Computed values

[SOGGA] TaNbCo(110) surface (space group Fmmm), 8.5 Å film: work function = 4.2 eV